Task: estimate the r²SCAN+rVV10 result for the reaction Hf(NEtMe)4 → Hf(NEtMe)3* + NEtMe* (dissociative adsorption) on bare α-quartz SiO2(0001), closed by siloxane bridges (periodic surface cell, 1.44 nm²) (remark: this method missed its lab check on barriers; another bond may react more easily; may be largely strain).
Answer: activation energy for the back reaction 0.02 eV